According to LDA, HgZn4S5 (I-4m2) has a θD^el of 302.4 K.
At the rev-vdW-DF2 level, Mo3WTe8 (No. 25) (+0.5% axial strain in the [100] direction) shows a distance from Te to its farthest first-shell neighbor of 2.739 Å and a mean transverse normal strain of -0.105 %.
At the PBEsol level, FeNiSbBr (P3m1) shows a density of states N(E) averaged over approximately EF ± 0.2 eV of 1.288 states/eV per atom, a Fermi velocity averaged over the Fermi surface of 1.845 10⁵ m/s, an electron spin polarization in an energy window around EF of -63.61 % and a maximum local spin moment of 2.120 Bohr magnetons.
According to PBEsol, Sn2CO (No. 166) has a formation energy of 0.19 eV/atom.
According to MACE-MPA-0 (machine-learned potential), Ni3Y2PCl (No. 160) (remark: doubtful: it relaxed to a cell whose proportions differ from the given one's by over 8%; without LO-TO splitting) has an ω_max(Γ) of 340 cm⁻¹.
According to PBE, a sheet of V2MoReSeS7 (on the lattice of W2MoReSeS7) has a net magnetization of 0.08 μ_B/atom.
According to SevenNet-0 (machine-learned potential), MgCdHfGeO6 (R3) has an elastic constant C44 of 78.41 GPa, a Hill-averaged Poisson ratio of 0.298, a longitudinal sound velocity vl (polycrystalline) of 6.244 km s⁻¹, a shear sound speed (polycrystalline) of 3.349 km s⁻¹ and a θD^el of 494.9 K.
According to PBE, InSc3N4 (No. 166) has an average volume per atom of 11.9 Å3/atom.
According to PW91, CuCoGe2 (No. 31) (biaxial ε∥ = -1%, (100) plane) has a density of states N(E) averaged over approximately EF ± 0.2 eV of 0.384 states/eV per atom.
According to PBE, Cr3P (No. 82) (+1.5% (001) biaxial strain, out-of-plane dimension fixed) (remark: doubtful) has a theoretical energy gap of 0.00 eV.
At the MACE-MPA-0 (machine-learned potential) level, Zn3Pd3As2 (No. 25) shows an average volume per atom of 15.8 Å3/atom.
According to rev-vdW-DF2, WV3Se2Te6 (P3m1) has an average volume per atom of 23.8 Å3/atom.
According to LDA, an isolated sheet of vanadium(IV) telluride (biaxially strained in plane by +1%) has a work function φ of 4.89 eV.
At the PBEsol level, Al2SbBi (No. 6) shows a lattice parameter a of 7.658 Å, a unit cell dimension b of 4.428 Å, a cell parameter along the c axis of 10.83 Å, a D_calc of 5.220 g/cm^3 and a mean distance to the closest neighbouring atom of 2.697 Å.
According to r²SCAN, double perovskite ReFeCa2O6 has a net magnetization of 0.30 μ_B/atom. When it is measured, the saturation moment per atom is 0.24 μB (double perovskite).
At the CHGNet 0.3.0+D3(BJ) (machine-learned potential) level, Sr2AlNbO6 (P4/mmm) (+1.6% biaxial strain in the (001) plane, other dimensions held) shows an energy difference ΔE with respect to the unstrained lattice of 8.268 meV atom⁻¹ and a mean biaxial stress (tension positive) of 6.516 GPa.
According to r²SCAN, L12 Pd3La (No. 221) has a Fermi velocity averaged over the Fermi surface of 7.803 10⁵ m/s.
At the PBEsol+D3 level, K6NI3 (No. 225) shows a formation energy of -1.03 eV/atom.
According to PBE, a sheet of SiSe2 has an ionisation energy of 5.66 eV.
At the PET-OMat-S (machine-learned potential) level, CoPdFe2 (No. 156) shows a lowest optical-branch frequency at the BZ center (negative for an imaginary mode) of -52.97 cm⁻¹.
According to LDA, MoWTe4 (No. 187) has an electron band mass of 0.46 m0.
At the PBE+D3(BJ) level, SnGeSe4 (No. 164) shows a formation energy of -0.25 eV/atom.
At the PBEsol level, Ni6BSi2 (P-62m) shows a formation energy of -0.54 eV/atom.
At the r2SCAN+rVV10 level, FeBiTe3 (No. 221) shows a density of states N(E) averaged over approximately EF ± 0.2 eV of 0.797 states/eV per atom, an electron spin polarization in an energy window around EF of -42.95 % and a maximum local spin moment of 2.786 Bohr magnetons.
According to PBE+D3(BJ), Sn4S4Se3Te (No. 156) (+2% strain along [11-20], no Poisson relaxation) has a mean distance to the closest neighbouring atom of 2.670 Å, a shortest Se–neighbor distance in the first coordination shell of 2.703 Å and a distance from Se to its farthest first-shell neighbor of 2.738 Å.
At the rev-vdW-DF2 level, InBNAs (P3m1) (on the lattice of InBNP) shows a density of states N(E) averaged over approximately EF ± 0.2 eV of 0.409 states/eV per atom.
According to PBE, GaAlCu2O4 (No. 164) has an electron band mass of 0.53 m0.
At the LDA level, MoVN2 (No. 187) shows an average volume per atom of 9.0 Å3/atom.
At the GFN1-xTB (tight binding) level, NbMo2S3Se3 (P3m1) (+2.25% biaxial strain in the (0001) plane) (remark: doubtful: it relaxed to a cell whose proportions differ from the given one's by over 8%) shows a density of states N(E) averaged over approximately EF ± 0.2 eV of 0.584 states/eV per atom, an energy difference ΔE with respect to the unstrained lattice of 8.863 meV atom⁻¹ and a mean biaxial stress (tension positive) of 3.313 GPa.
According to PBEsol, La2ZnO4 (No. 139) has a θD^el of 410.6 K.
According to LDA, 4H-carborundum (biaxial ε∥ = -0.75%, (0001) plane) has an energy difference ΔE with respect to the unstrained lattice of 2.681 meV atom⁻¹ and a mean biaxial stress (tension positive) of -4.795 GPa.
According to PBEsol, HgCdSTe (No. 156) (remark: without LO-TO splitting) has an ω_max(Γ) of 257 cm⁻¹.